Computed values

(1$\bar{1}$0) Ag$_{8}$Bi$_{7}$Cl$_{40}$K$_{8}$Rh surface (P$\bar{1}$) / r²SCAN (remark: perhaps lowered by a distortion) / E$_{surf}$ 0.19 J/m2
(010) AgO$_{4}$PZn surface (P2$_{1}$/c) / r²SCAN / E$_{surf}$ 0.58 J/m2
P$_{7}$S$_{16}$SbSe$_{8}$Zn$_{8}$ (Cm) / r2SCAN+D4 / magnetic moment 0.00 μ_B/atom
MgHg2Se3 (Imm2) / r²SCAN / ε$_{∞}$ (r2SCAN) 8.19